Calculated properties

With binary-encounter-Bethe (BEB) theory on G0W0 levels//ωB97X-D3(BJ), we obtain for gaseous InCl3(NMe3) (name: trichloro(trimethylamine)indium) (remark: not checked against measurements) an electron energy at the ionization cross section maximum of 74 eV. With r²SCAN+rVV10, we obtain for the band of the torsion of OH bonded to Si (one mode per cell) at the reacting site after the step O-H* + Hf(OiPr)4 → O-Hf(OiPr)3* + iPrOH on alpha-cristobalite SiO₂ (101) surface carrying 4.9 × 10¹⁴ single silanols/cm² (slab model with a cell area of 1.6 nm²) (remark: the product may have lower forms) a band composition (share of the assigned motion) of 79 %. Calculations on the recoil ejection of AlBr2 from the surface of surface obtained by adding 4.8 Br atoms per nm² to bare Al(111) (kick away from the surface along its normal, on AlBr₂ as a whole, 1 Al-Al and 1 Al-Br anchoring bonds, Al 0.98 Å below the topmost atom, 0.83 nm² cell, 0 K) with DFT (r2SCAN) yield a length of its Al-Al bond to the surface (before the kick) of 2.57 Å, an Al–Br internuclear separation for the bond holding it to the surface before the recoil is applied of 2.43 Å, a mean internal Al-Br bond length of the group before the kick of 2.30 Å, a net charge of the group from Bader analysis before the impulse of 0.43 e, a Bader partial charge on the recoil aluminum atom before it is kicked of 1.98 e and an average QTAIM charge of the Al atoms directly bonded to it before the impulse of -0.36 e. With RPBE ΔSCF on r²SCAN+rVV10 geometries, we obtain for a C atom (in a molecule with no bond to the surface; bonded to 2 H, C and Al; one of 3 alike) of intact adsorbed AlEt3 on Ru(0001) with one fcc-bound H atom per top-layer Ru atom (coverage 0.99 × 10¹⁴ cm⁻²) (remark: not checked against measurements) a core-level C 1s binding-energy shift (relative to C bonded to 2 H, C and Al in gaseous AlEt3, after adding the adsorbate-free surface's work function) of -1.63 eV. Calculations on Ga on Hf's site near the interface of amorphous HfO2 on amorphous InGaZnO4 (5.9 Å into the amorphous HfO2 from interface 2, at a site bonded to 7 O) with HISS (remark: one site in one model; a metastable level in HSE06; the same calculation in HSE06 missed its lab check) yield a Fermi level above the amorphous InGaZnO₄ VBM at which charge states 0 and -1 have equal formation energy of 1.46 eV. With a mean-field microkinetic model on RPBE//rev-vdW-DF2 (worse than guessing on published processes), we obtain for thermal ALD of CuAl2 on Al/Cu-terminated θ-CuAl2(101) from [Cu(Me-amd)]2, then Al(N(CH3)2)3, then H2 (doses: 10 Pa for 2 s then 100 Pa for 10 s then 100 Pa for 10 s, with 5 s purges, Me-amd: N,N'-dimethylacetamidinate) (remark: this model missed its lab check; growth from the precursor alone may be false; the precursor already loosens a ligand as it lands; the model has no sink for the precursor's carbon, so any that stays limits growth; saturation is unsure, as dense layers rebuild the surface; self-limited growth, off the film's composition, with solid AlN favoured; growth that counts as self-limited may still rise with the dose) a net growth per cycle (GPC) of Al at 300 °C of 3.8 atoms/nm² and a net growth per cycle (GPC) of Cu at 300 °C of 7.1 atoms/nm². Calculations on InSb (F-43m) with B on 3.12% of the In sites (4.5×10²⁰ cm⁻³) (periodic array of neutral dopants, at the undoped r2SCAN+rVV10 lattice, no spin-orbit coupling) with LAK on r²SCAN geometries (remark: not checked against measurements) yield an electron–dopant scattering potential (rms matrix element × cell volume) for states 0.83 Å⁻¹ apart and 0.74 eV from the band edge of 250 eV Å³. With RPBE//r²SCAN+rVV10, we obtain for the removal of one surface atom as InCl3(g) on initially bare In0.5Ga0.5As(110), after adsorbing 16.5 Cl per nm² (1.46 nm² cell) (remark: not checked against measurements; a rebuilt layer, which a real surface needn't reach; an upper bound; the alloy is an ordered stand-in) a ΔE_removal at the most favorable site found, with any ligands drawn from the surface of 0.06 eV. With RPBE ΔSCF on r²SCAN+rVV10 geometries, we obtain for an F atom (bonded to H, and to W of the surface) of intact adsorbed HF on adsorbate-free W(110) (coverage 0.88 × 10¹⁴ cm⁻²) (remark: its lab check passed, but had no case like this; at best metastable, as a reacted form is lower) a F 1s core-level binding energy (CLBE, Fermi-level reference, aligned to one measured peak) of 686.16 eV. Calculations on a recoiling S atom in WS2 (2H polytype, bonded to 3 W, 150-atom cell at 0 K, at r2SCAN+rVV10's lattice, kicked about 3° off [0001], 47° from pointing at a bonded neighbour, on a line that passes 0.2 Å from the S atom 3.1 Å ahead, one trajectory after a recoil of 35.7 eV) with PBEsol on r²SCAN geometries (remark: not checked against measurements) yield a stored energy of the relaxed damage of 6.06 eV. Calculations on an In atom (bonded to 5 O; to 6 O without the defect; 3.78 Å from the defect) at an O vacancy holding one H (charge +1; as H on metal; the missing O was bonded to 3 In and 1 Zn; nearest metals In at 2.1 Å, Zn at 2.4 Å, In at 2.6 Å, In at 2.7 Å and In at 3.0 Å) in amorphous In-Zn mixed oxide with a molar In-to-Zn ratio of 2:1 with LAK on r²SCAN geometries (remark: such values missed their lab check, which had only other elements; a learned potential made the glass; includes a lasting rearrangement of the glass) yield a C_Q (e²qQ/h) of ¹¹⁵In of 265 MHz. With PBEsol on r²SCAN geometries, we obtain for In substituting for Co in cobalt disilicide (CoSi₂) [Fm3̄m, No. 225] (remark: not checked against measurements) a solution energy of In relative to bulk In and bulk Co of 4.17 eV. With LAK on r²SCAN geometries, we obtain for an O atom (neighbours Ga at 1.90 Å (which has 4 O), Zn at 2.00 Å (4 O), Zn at 2.06 Å (3 O), Zn at 2.10 Å (4 O); 3.1 Å from the defect) at an O vacancy holding one H (charge 0; as H on metal; the missing O was bonded to 3 In and 1 Zn; nearest metals Zn at 1.8 Å, In at 1.9 Å, In at 2.3 Å, In at 2.3 Å and Ga at 3.5 Å) in amorphous InGaZnO₄ (a-InGaZnO₄) (remark: a learned potential made the glass; it may ionize in a larger cell; this form is never the stable one in HSE06) a site-projected s spin magnetisation (PAW sphere) of 0.009 electrons and a p contribution to the atom's net spin in its projector augmented-wave (PAW) sphere of 0.029 electrons. With r²SCAN on r²SCAN+rVV10 geometries, we obtain for a surface Ti atom (bonded to 5 O, and to O of the adsorbate; 0.7 Å below the adsorbate-free surface's top heavy atom) beside intact adsorbed hexafluoroacetylacetone (enol) on pristine (101) facet of anatase TiO₂ (coverage 0.86 × 10¹⁴ cm⁻²) (remark: at best metastable, as a reacted form is lower; less sure, as electrons probably drifted into a level that the hole pulls down) a Bader charge of Ti with the core hole (hole charge included) of 2.09 e. Calculations on the gas-phase abstraction WH2Cp2 + O → WHCp2 + OH with ωB97X-D3(BJ) yield a Hirshfeld charge of W in the first product of 0.20 e, a length of the newly formed O–H bond in the second product of 0.98 Å, an O–H Mayer bond order in the second product (new bond) of 0.99 and a Hirshfeld partial charge q(O) in the second product of -0.17 e. Calculations on the reaction of adsorbed Si₂H₆ with adsorbed fluorine to form adsorbed SiH₃SiH₂ and adsorbed HF on Si/Ti-terminated C54-TiSi₂(131), with cell axes ordered a < b < c with harmonic transition-state theory on optB88-vdW//rev-vdW-DF2 (remark: the same calculation in rev-vdW-DF2 missed its lab check on barriers) yield a log₁₀(k1/s⁻¹), forward step, per site with θ = 1 for each adsorbed reactant, T = 200 °C of -10.3, a log₁₀(k1/s⁻¹), forward step, per site with θ = 1 for each adsorbed reactant, T = 300 °C of -6.3 and a log₁₀(k1/s⁻¹), forward step, per site with θ = 1 for each adsorbed reactant, T = 400 °C of -3.5.